Calculated properties

Task: estimate the r2SCAN result for Zn3Ag6Au2Cd (C2/m).
Answer: mass density 11.14 g/cm³, mean nearest-neighbour (NN) spacing 2.803 Å, lattice parameter a 10.05 Å, b-axis lattice constant 5.692 Å, length of lattice vector c 7.032 Å and angle between the a and c axes of the conventional cell 91.59 deg